[HSE] TiGeO4 [No. 65], -0.75% uniaxial strain parallel to [001]: calculated direct band gap = 2.901 eV
[PET-OMat-S (machine-learned potential)] Al2BAs3 [No. 156]: average lattice thermal conductivity at 300 K = 28.64 W m⁻¹ K⁻¹, basal-plane (⊥ c) lattice thermal conductivity at T = 300 K = 30.34 W m⁻¹ K⁻¹, lattice thermal conductivity in the c direction at 300 K = 25.26 W m⁻¹ K⁻¹, lattice thermal conductivity (κ_xx + κ_yy + κ_zz)/3 at 300 K with one isotope per element = 28.78 W m⁻¹ K⁻¹
[PET-MAD-S 1.6 (machine-learned potential)] lead magnesium sulfide (Pb4MgS5) [No. 166], in the Pb4CdS5 lattice (remark: without LO-TO splitting): highest Γ-point phonon frequency = 296 cm⁻¹
[HSEsol] Cd4SnS5 [I4/mmm]: atomic volume = 20 Å3/atom